Calculated properties

Crystal, Symmetry, Method, Average hole effective mass [m0]
BiHgO2I, No. 99, "r2SCAN, averaged at 300 K", 1.32
CsNaSn2O3, R32, "r2SCAN+rVV10, averaged at 300 K", 0.41